{"formula": "half-Heusler HfIrBi", "xc": "DFT-r2SCAN", "absorption cross section per unit volume of a small sphere in water from 400 to 700 nm [μm²/μm³]": 4.5, "absorption cross section per unit volume of a small sphere in water from 700 to 1350 nm [μm²/μm³]": 1.5}
{"formula": "Mg2Pt3O8 (magnesium platinum oxide)", "sg": "R-3m", "xc": "DFT-r2SCAN", "basal-plane hole effective mass [m₀]": 2.6, "m*_h,∥c [m₀]": 3.0}
{"formula": "Cs2PaUSe6", "sg": "Fm-3m", "xc": "r2SCAN+rVV10", "NN U–Se separation [Å]": 2.73, "NN Pa–Se separation [Å]": 2.75, "NN Cs–Se separation [Å]": 3.87}
{"formula": "Y2ScRh5Si2", "sg": "P4/mbm", "xc": "DFT-r2SCAN", "average net Bader charge per Y atom [e]": 1.74, "average net Bader charge per Sc atom [e]": 1.60, "average net Bader charge per Rh atom [e]": -1.25, "average net Bader charge per Si atom [e]": 0.58}
{"formula": "LaBiSe3", "sg": "P21/m", "xc": "r2SCAN shifted to the HSE06 gap + SOC", "RI at 589 nm (along b)": 3.99, "principal refractive index at 589 nm (17° from a)": 4.05, "principal refractive index at 589 nm (axis inclined 14° to c)": 4.33}
{"formula": "CuAg3Au4 intermetallic", "sg": "I4/mmm", "xc": "DFT-r2SCAN", "shear modulus μ [GPa]": 28.2, "Young's modulus of elasticity [GPa]": 78.9, "Poisson's ratio ν": 0.40, "density ρ [g/cm³]": 14.6, "bulk modulus under hydrostatic loading [GPa]": 133, "universal anisotropy": 0.99}
{"formula": "Rb2BaCu2H6 (rubidium barium copper hydride)", "sg": "C2/m", "xc": "DFT-r2SCAN", "atomic volume [Å³ per atom]": 18.8}
{"formula": "MoF5", "sg": "C2/m", "xc": "r2SCAN+U+rVV10", "bulk modulus K [GPa]": 18}
{"formula": "BiTaO4", "sg": "Pnna", "xc": "DFT-r2SCAN", "electron effective mass along the c axis [m₀]": 0.85, "electron effective mass along b [m₀]": 0.92, "electron effective mass along [100] [m₀]": 2.6}
{"formula": "HfGeSe", "sg": "P4/nmm", "xc": "DFT-r2SCAN", "electronic DOS at the Fermi energy [per eV per atom]": 0.11}
{"formula": "Ge2 La6 Mg1 Se14", "sg": "P3", "xc": "r2SCAN+rVV10", "electron effective mass m* [m₀]": 0.88}
{"formula": "TiTaNb14 intermetallic", "sg": "Cmmm", "xc": "DFT-r2SCAN", "number of electrons in occupied 3d states per Ti atom": 2.7, "centroid of the occupied Ti 3d PDOS (E_F = 0) [eV]": -1.25, "number of electrons in occupied 5d states per Ta atom": 3.9, "centroid of the occupied Ta 5d PDOS (E_F = 0) [eV]": -1.65, "number of electrons in occupied 4d states per Nb atom": 4.3, "centroid of the occupied Nb 4d PDOS (E_F = 0) [eV]": -1.64}